monoclinic ZrO2, selenium substituting for oxygen, charge +3, spin 1/2, on the O site with 3 Zr at a mean 2.09 Å, about C1 symmetry, nucleus: O with 4 Zr at 2.11 to 2.33 Å, 3.07 Å from the atom with the most spin; r2SCAN on HSE06 geometries (remark: this charge is never the stable one); e²qQ/h for ¹⁷O -0.93 MHz; net spin within the atom's Voronoi cell 0.018 electrons